AlAs3Ga3Sb (space group R3m) / hybrid DFT (HSE06) / V/N 24.4 Å³/atom
AsMo4Se23Ta8 (001) surface (space group Cm), slab: large / DFT (r2SCAN) / Ead of H using r²SCAN -0.71 eV
Ag14Br18GaLi3 (space group P31m) / DD-RSH-CAM with spin-orbit coupling / theoretical E_gap 2.99 eV
CaCuFS (space group P4/nmm), helium interstitial / DFT (r2SCAN) / binding energy of an extra helium atom to the host lattice -1.53 eV / volume change on inserting one He atom 8.3 Å3 / Δμ_tot of the cell upon incorporation of a single He atom 0.00 Bohr magnetons